With r²SCAN+rVV10, we obtain for a Ru atom (in a molecule with no bond to the surface; bonded to 10 C) of intact adsorbed (benzene)(1,3-cyclohexadiene)ruthenium on low-cristobalite SiO2 (101) facet terminated by single silanols at 4.9/nm² (surface concentration Γ = 0.61 nm⁻²) a shortest Ru-C bond distance of 2.13 angstrom, a maximum bond distance r_max(Ru–C) of 2.26 angstrom and a vertical offset Δz from the highest non-H atom of the pre-adsorption surface of 2.4 angstrom.